compound; symmetry; theory; remark; directional harmonic mean hole mass ⟨1/m_h*⟩⁻¹ [m0]
LiAgNb2O6 (lithium silver niobium oxide); R3; GLLB-SC; doubtful; 2.807
In3GaAlN5 (indium gallium aluminum nitride); Cm; DFT-PBE; doubtful; 0.140